formula & system & theory & remark & result \\
\hline
α-cristobalite SiO2(101) with 4.9 single silanols per nm² & band of the C-C stretch of CH3 bonded to C (mixed with the rock of CH3 bonded to C; skeletal bend at C bonded to three C and O; the higher in wavenumber of 2 such; 2 modes per cell) at the reacting site after the step O-HfCl3* + tBuOH → O-HfCl2(OtBu)* + HCl (earlier: HfCl4 binds at O-H and loses Cl as HCl), 1.6 nm² cell & r²SCAN+rVV10 & the product may have lower forms & average length of the stretching bonds 1.522 angstrom; Cartesian spring constant between the bonded atoms along the internuclear axis 17.7 eV/Å²; contrib. of named motion to band 54 % \\
amorphous InGaZnO$_4$ surface with 6.9 OH groups per nm² & band of the O-H stretch of OH bonded to Ga (one mode per cell) at the reacting site before the step O-Si(SiCl3)Cl2* + H2O → O-Si(SiCl3)Cl(OH)* + HCl (earlier: Si2Cl6 binds at O-H and loses Cl as HCl; SiCl3 = trichlorosilyl), 1.2 nm² surface cell & rev-vdW-DF2 & one small patch, and a learned potential made the glass & average length of the stretching bonds 0.974 angstrom \\
H-terminated Si(110) (apart from the reaction site) & band of the Si-H stretch of SiH bonded to three Si (mixed with the Ge-H stretch of GeH3 bonded to Si; 3 modes per cell) at the reacting site after the step Ge2H6(g) → GeH3* + GeH3* (at two bonded surface atoms (bare Si and bare Ge)), 1.3 nm² surface cell & PBEsol & the product may have lower forms & average length of the stretching bonds 1.507 angstrom \\
bare Ru(0001) & band of the Co-C stretch of C bonded to Co, O and three Ru (one mode per cell) at the reacting site after the step CoCp(CO)2 → Co(C5H5)(CO)* + CO*, 1.0 nm² cell & r²SCAN+rVV10 & the product may have lower forms & average length of the stretching bonds 1.795 angstrom; Cartesian spring constant between the bonded atoms along the internuclear axis 10.8 eV/Å²; contrib. of named motion to band 46 % \\
bare Mo(110) & band of the Si-H stretch of SiH bonded to four Mo (one mode per cell) at the reacting site before the step SiH2* → SiH* + H* (earlier: SiH4 dissociates at its bond to H, then the fragment gives H to the face), 1.1 nm² cell & rev-vdW-DF2 & - & average length of the stretching bonds 1.499 angstrom \\
clean α-Al$_2$O$_3$(0001) surface & band of the Hf-O stretch of O bonded to Al and Hf (mixed with the antisymmetric Al-O stretch of O bonded to three Al and Hf; Al-O stretch of O bonded to three Al and Hf; one mode per cell) at the reacting site after the step HfCl3* → HfCl2* + Cl* (earlier: HfCl4 dissociates at its bond to Cl), 1.4 nm² surface cell & rev-vdW-DF2 & other bonds also changed, which the equation doesn't show; the product may have lower forms & average length of the stretching bonds 1.927 angstrom \\